Compound, Symmetry, Case, Method, Remark, Result, experimental value
In₄AlN₃P₂, "R3m, rhombohedral", -, PET-OMat-S (machine-learned potential), -, lowest zone-center optical phonon frequency (negative if imaginary) 39.91 1/cm, -
CoPd3Se6, R-3, -, HSE06, -, stiffness matrix element C33 62.30 GPa; stiffness matrix element C44 8.54 GPa; ν_VRH 0.393; longitudinal acoustic velocity (polycrystalline average) 3.365 km/s; transverse wave speed c_T in a polycrystalline solid 1.414 km/s; Debye characteristic temperature from elastic data 176.3 K, -
MgSc₂Au₄In, -, "film, in (11-20) orientation,, thickness ≈ 12 Å, indexed as {110} in the underlying cubic cell", HSEsol, -, WF 4.07 eV, -
n = 2 Ruddlesden–Popper Sr₃Ti₂O₇, -, "substitutional magnesium impurity at the titanium site, site fraction 1/8", PBEsol, -, ΔE_sub 6.34 eV, -
(100)-oriented ordered In₀.₈Al₀.₂Sb surface, "I-4m2, tetragonal", 9.1 Å thick layer, PBEsol, -, surface formation energy 0.46 J/m², -
NaBH4, P42/nmc, "(001) surface, 11.6 Å film", sX-LDA, -, electron affinity χ 1.06 eV, -
(110)-oriented Ti₃Fe₂Pd surface, "P4/mmm, tetragonal", 10.1 Å thick layer, TM, doubtful: it includes the strain energy of another functional's geometry, surface formation energy 2.63 J/m², -
RbHgF₂Br, "P2₁/m, monoclinic", -, HSE06, doubtful: it includes the strain energy of another functional's geometry, formation energy per atom -1.75 eV atom⁻¹, -
(10-10)-oriented layered LiMoO₂ surface, "R-3m, rhombohedral", 4.0 Å thick layer, HSE06, -, WF 3.84 eV, -
SrBi2O6, P-31m, "Ge substituting for Bi, 1 in 6", r²SCAN, -, lattice parameter a 5.476 Å; cell parameter along the c axis 5.366 Å; mean dopant–neighbour distance over the 6 closest atoms 1.903 Å; lattice volume change on a per-atom basis -3.378 %, -
Rb3KAg2Sb2, Pm, "Ba substituting for K, 1 in 4", r²SCAN, doubtful, ΔE_sub 0.03 eV, -
(110)-oriented Gd₃CuO₆ surface, "P-1, triclinic", 8.8 Å thick layer, SevenNet-0+D3(BJ) (machine-learned potential), "doubtful: the cells may differ in a second way, such as a distortion that only some of them made, so their differences needn't come from the stated change", surface formation energy 1.08 J/m², -
(11-20)-oriented LaZnAsN surface, "R3m, rhombohedral", 5.9 Å thick layer, PBEsol, -, WF 4.00 eV, -
ZnTe, F-43m, "Sc substituting for Zn, 1 in 16", MACE-MPA-0 (machine-learned potential), -, ΔE_sub -0.70 eV, -
(11-20)-oriented Li₂Ba₂SbBi surface, "P-6m2, hexagonal", 7.4 Å thick layer, TASK, -, electron affinity χ 1.65 eV, -
Pd₂GeO₆, -, "neutral oxygen-site vacancy (next to 3 Pd) in a sheet, supercell of 27 atoms", HSE06, -, calculated largest eigenvalue gap in the neighborhood of the Fermi level 1.613 eV; calculated energy of the lowest unoccupied state relative to the highest occupied state 1.613 eV, -
BaRh3Zn2, P6/mmm, -, r²SCAN, -, B_0 118 GPa, -
Ca₂MgPt₄Si₃, "P-4m2, tetragonal", "substitutional nickel impurity at the silicon site (4-fold site), site fraction 1/12", r²SCAN, -, lattice parameter a 4.151 Å; cell parameter along the c axis 10.40 Å; mean dopant–neighbour distance over the 4 closest atoms 2.697 Å; lattice volume change on a per-atom basis -0.229 %, -
MgV₂HfO₆, "R3, rhombohedral", "substitutional zirconium impurity at the hafnium site, site fraction 1/4", r²SCAN, -, lattice parameter a 5.160 Å; cell parameter along the c axis 13.93 Å; mean dopant–neighbour distance over the 6 closest atoms 2.115 Å; lattice volume change on a per-atom basis 0.081 %, -
LaB₈, "P6/mmm, hexagonal", -, optPBE-vdW, -, formation energy per atom 0.45 eV atom⁻¹, -
MoNiP, "Pnma, orthorhombic", -, vdW-DF2, -, calculated energy band gap 0.00 eV, "MoNiP (Fe2P type, P-62m): band gap 0 eV (a metal, no gap)"
Cd₃TeSe₂, "C2, monoclinic", -, HSE03, doubtful: it includes the strain energy of another functional's geometry, energy relative to the composition-weighted average of CdTe and CdSe in their P3121 forms 12.38 meV atom⁻¹, -
(001)-oriented VB surface, "Pnma, orthorhombic", 8.5 Å thick layer, HSE06, doubtful: it includes the strain energy of another functional's geometry, surface formation energy 4.46 J/m², -
YTaN2O, Pnma, "(100) surface, 8.5 Å film", HISS+SOC, -, electron affinity χ 3.21 eV, -
YHOSe, P21/m, "(010) surface, 17.8 Å film", HSE06, -, electron affinity χ 2.00 eV, -
CrPtPd₆, "P4/mmm, tetragonal", "substitutional gallium impurity at the platinum site, site fraction 1/4", PBEsol, -, DOS within ~0.4 eV of E_F 1.283 states/eV per atom; spin polarization near E_F 30.59 %; maximum atom-resolved spin moment 2.835 Bohr magnetons, -
Pb₃CdSeTe₃, "Pmmm, orthorhombic", "neutral lead-site vacancy (site 2 of 2), supercell of 32 atoms", mBEEF, "doubtful: the moment doesn't fit the electron count, so bands are partly filled on this k-mesh", calculated energy of the lowest unoccupied state relative to the highest occupied state 0.000 eV, -
In₄AlP₄Sb, "I-4m2, tetragonal", -, PET-OMat-S (machine-learned potential), -, polycrystalline shear modulus in the Voigt-Reuss-Hill approximation 27.76 GPa; Hill-averaged Young's modulus 71.53 GPa; stiffness matrix element C11 97.41 GPa; stiffness matrix element C12 27.46 GPa; stiffness matrix element C13 44.43 GPa; stiffness matrix element C33 79.09 GPa, -
CoPdP, P4/nmm, "(100) surface, 8.9 Å film", PBEsol, -, WF 4.95 eV, -
(110)-oriented YbIr surface, "Pm-3m, cubic", 6.9 Å thick layer, N12, -, WF 3.31 eV, -
GdZnAsO, "P4/nmm, tetragonal", "neutral zinc-site vacancy, relative to the pure elements, supercell of 32 atoms", BEEF-vdW, doubtful: it includes the strain energy of another functional's geometry, formation energy E_f 0.76 eV, -
Ca₂MnPd₉, "P4/mmm, tetragonal", "neutral interstitial hydrogen, supercell of 24 atoms", PBEsol+DMFT, -, largest long-lived d-shell local moment in the paramagnetic state 4.025 Bohr magnetons; maximum equal-time d-shell moment 4.102 Bohr magnetons, -